First-principles data

a free-standing (001) film of 6 cation layers cut from monoclinic (P21/c) Hf0.5Zr0.5O2, Hf and Zr in alternate planes, 2×1 cell, bare, doped with 2 Dy for Hf and 1 O vacancy per 53 Å² cell, dopants in the outermost cation layer at the face with the lower vacuum level before doping by one-shot HSE06 on r²SCAN+rVV10 orbitals and geometries (remark: not checked against measurements) -> E_sol per Dy (bixbyite Dy2O3 → monoclinic HfO2) -0.104 eV per Dy
a free-standing (101) film of 6 cation layers cut from anatase (I41/amd) TiO2, 2×1 cell, bare, doped with 2 Dy for Ti and 1 O vacancy per 39 Å² cell, dopants in the middle layers by one-shot HSE06 on r²SCAN+rVV10 orbitals and geometries (remark: not checked against measurements) -> solution energy (taking up bixbyite Dy2O3 and giving off rutile TiO2) 1.102 eV per Dy
slab model of the orthorhombic Pca21 HfO2 (100) surface (free-standing, 6 cation layers), dysprosium substituted for hafnium in the second cation layer, 2 Dy and 1 oxygen vacancy per 51 Å² (1×2) cell, bare surfaces, polar axis along c by r²SCAN on r²SCAN+rVV10 geometries (remark: not checked against measurements) -> E_sol per Dy (bixbyite Dy2O3 → monoclinic HfO2) 0.539 eV per Dy, vacuum-level offset of the doped film minus that of the undoped film (dopant-side face relative to the opposite face) -0.06 eV